Simulation summary

B3LYP-D4/C-PCM with 12 explicit outer waters gives Ru(H₂P₂O₇)(H₂O)₅⁺ (aq) (octahedral, doublet, ligand bound by 1 phosphoryl O, protonated at phosphoryl O ×2; ligand, in any protonation state: pyrophosphate) a Ru–O(ligand phosphoryl) bond distance (mean) of 2.018 Å, a mean ruthenium–oxygen distance for inner-sphere water ligands of 2.059 Å, a hydrogen-bond number N_HB (donor: solute, acceptor: outer waters) of 9 and a n_HB accepted from outer-shell waters of 6.

B3LYP-D4/C-PCM with 12 explicit outer waters predicts that the aqueous species Ru(C₂H₇O₇P₂)(H₂O)₅²⁺ (octahedral, doublet, ligand bound by 1 phosphoryl O, protonated at alcohol O and phosphoryl O ×3; ligand, in any protonation state: 1-hydroxyethane-1,1-diphosphonate) has a Ru–O(ligand phosphoryl) bond distance (mean) of 2.020 Å, a mean ruthenium–oxygen distance for inner-sphere water ligands of 2.064 Å, a hydrogen-bond number N_HB (donor: solute, acceptor: outer waters) of 11 and a n_HB accepted from outer-shell waters of 3.